Q: What does PET-OMat-S (machine-learned potential) give for a neutral Te vacancy in α-molybdenum ditelluride (under -2% of biaxial strain in the (0001) plane, 24-atom cell, Te-rich) (remark: doubtful: it includes the strain energy of another functional's geometry)?
A: The formation energy is 2.45 eV.

Task: estimate the PBE result for a neutral Si vacancy (next to 3 Nb, 4 Sc and 2 Si) in ScNbSi2 (Pmc2_1) (32-atom cell, from the pure elements).
Answer: formation energy 2.49 eV